| Compound | Symmetry | System | Theory | Remark | Result |
|---|---|---|---|---|---|
| AgFHPS | P2_1/c, monoclinic | Pd_Ag center | the study of a defect in HSE06 (with r²SCAN's lattice and size correction) | - | donor level below the CBM (HSE06) 2.59 eV; HSE06 acceptor ionisation energy of the defect, measured from the top of the valence band 1.47 eV; HSE06 energy separation between the deepest defect level and the nearest band edge 1.47 eV |
| dialuminum tritelluride (Al2Te3) | Cc, monoclinic | Sb_Te center | the study of a defect in HSE06 (with r²SCAN+rVV10's lattice and size correction) | - | donor level below the CBM (HSE06) 1.53 eV; HSE06 acceptor ionisation energy of the defect, measured from the top of the valence band 1.21 eV; HSE06 energy separation between the deepest defect level and the nearest band edge 0.90 eV |
| barium orthovanadate (Ba3V2O8) | R-3m, rhombohedral | H_i center | the study of a defect in HSE06 (with r²SCAN's lattice and size correction) | - | donor level below the CBM (HSE06) 1.83 eV; HSE06 acceptor ionisation energy of the defect, measured from the top of the valence band 4.89 eV; HSE06 energy separation between the deepest defect level and the nearest band edge 1.83 eV; HSE06 ΔE_form(H_i, q = +1) at the top of the valence band with the chemical potential taken from H2 gas -2.41 eV |
| As4S29 | P1, triclinic | P_S center | the study of a defect in HSE06 (with r²SCAN+rVV10's lattice and size correction) | - | donor level below the CBM (HSE06) 2.87 eV; HSE06 acceptor ionisation energy of the defect, measured from the top of the valence band 2.14 eV; HSE06 energy separation between the deepest defect level and the nearest band edge 1.10 eV |
| CuLi2PSe4 | I-4, tetragonal | Vac_Se center | the study of a defect in HSE06 (with r²SCAN's lattice and size correction) | - | donor level below the CBM (HSE06) 2.09 eV; HSE06 energy separation between the deepest anion vacancy level and the nearer band edge 0.37 eV |
| Mg3ZnTe4 | Pmn21 | Sb on Te's site | the study of a defect in HSE06 (with r²SCAN's lattice and size correction) | - | donor level below the CBM (HSE06) 2.26 eV; HSE06 acceptor ionisation energy of the defect, measured from the top of the valence band 0.88 eV; HSE06 energy separation between the deepest defect level and the nearest band edge 0.88 eV |
| BeHgTe2 | I-42d, tetragonal | H_i center | the study of a defect in HSE06 (with r²SCAN+rVV10's lattice and size correction) | - | donor level below the CBM (HSE06) 0.87 eV; HSE06 acceptor ionisation energy of the defect, measured from the top of the valence band 1.04 eV; HSE06 energy separation between the deepest defect level and the nearest band edge 0.87 eV; HSE06 ΔE_form(H_i, q = +1) at the top of the valence band with the chemical potential taken from H2 gas 1.09 eV |
| ordered WSe0.5S1.5 | Pnma, orthorhombic | H_i center | the study of a defect in HSE06 (with r²SCAN+rVV10's lattice and size correction) | - | donor level below the CBM (HSE06) 0.39 eV; HSE06 acceptor ionisation energy of the defect, measured from the top of the valence band 1.30 eV; HSE06 energy separation between the deepest defect level and the nearest band edge 0.39 eV; HSE06 ΔE_form(H_i, q = +1) at the top of the valence band with the chemical potential taken from H2 gas 1.43 eV |
| ordered Ge0.4Si0.6 | P4_12_12, tetragonal | As_Ge center | a hydrogen-like model (on r²SCAN+rVV10's band mass) | a hydrogen-like estimate | donor level below the CBM (HSE06) 0.03 eV; HSE06 energy separation between the deepest defect level and the nearest band edge 0.03 eV |
| AgCu2TaTe4 | P-42m, tetragonal | H_i center | the study of a defect in HSE06 (with r²SCAN+rVV10's lattice and size correction) | - | donor level below the CBM (HSE06) 1.42 eV; HSE06 acceptor ionisation energy of the defect, measured from the top of the valence band 0.72 eV; HSE06 energy separation between the deepest defect level and the nearest band edge 0.72 eV; HSE06 ΔE_form(H_i, q = +1) at the top of the valence band with the chemical potential taken from H2 gas 1.73 eV |
| disodium ditungstate (Na2W2O7) | Cmce, orthorhombic | Ca_Na center | the study of a defect in HSE06 (on r²SCAN's structures) | - | donor level below the CBM (HSE06) 0.69 eV; HSE06 energy separation between the deepest defect level and the nearest band edge 0.69 eV |
| KMgP | P4/nmm | Si on P's site | the study of a defect in HSE06 (on r²SCAN's structures) | - | donor level below the CBM (HSE06) 2.13 eV; HSE06 acceptor ionisation energy of the defect, measured from the top of the valence band 0.95 eV; HSE06 energy separation between the deepest defect level and the nearest band edge 0.95 eV |
| ordered AlSe0.25S0.75 | P6_3/mmc, hexagonal | Vac_S center | the study of a defect in HSE06 (with r²SCAN+rVV10's lattice and size correction) | - | donor level below the CBM (HSE06) 1.76 eV; HSE06 acceptor ionisation energy of the defect, measured from the top of the valence band 1.95 eV; depth of the deepest S vacancy level from the nearest band edge (HSE06) 0.22 eV |
| Cl4SSc4Se3 | Cmm2, orthorhombic | Vac_Se center | the study of a defect in HSE06 (with r²SCAN+rVV10's lattice and size correction) | - | donor level below the CBM (HSE06) 0.29 eV; HSE06 energy separation between the deepest defect level and the nearest band edge 0.65 eV |
| zinc orthoarsenite (Zn3As2O6) | Pbam, orthorhombic | Al_Zn center | the study of a defect in HSE06 (on r²SCAN's structures) | - | donor level below the CBM (HSE06) 0.77 eV; HSE06 acceptor ionisation energy of the defect, measured from the top of the valence band 4.04 eV; HSE06 energy separation between the deepest defect level and the nearest band edge 0.77 eV |